First-principles data

Compound & Case & Functional & Remark & Quadrupole coupling C_Q of ¹⁷O [MHz] & Field-gradient asymmetry η \\
\hline
amorphous InGaZnO4 of low density (4.75 g/cm³) & O atom (bonded to 2 In and 1 Ga; 3.16 Å from the defect) at an O vacancy (charge 0; the missing O was bonded to 1 In, 1 Ga and 1 Zn; nearest metals Ga at 1.5 Å, In at 1.9 Å, Zn at 2.2 Å, Ga at 3.3 Å and Ga at 3.4 Å) & r²SCAN & such values missed their lab check; a learned potential made the glass; the sign means little, as η is near 1 & 2.96 & 0.91 \\